Simulation summary

Task: estimate the r²SCAN+U result for V(OH)3 (P-1).
Answer: volume 7.8 Å³ per atom

Task: estimate the r2SCAN meta-GGA result for Pd12ZnAl3 intermetallic (P4/mmm).
Answer: volume 14.5 Å³ per atom